First-principles data

compound; system; method; remark; mean polar displacement of Ta along a [Å]; mean polar displacement of Ta along b [Å]; mean polar displacement of Ta along c [Å]
KTaO3 perovskite; biaxially strained (001) film, ε = +2%, Amm2 structure, pseudocubic axes apc ≤ bpc; LDA; not checked against measurements; 0.090; 0.090; 0.000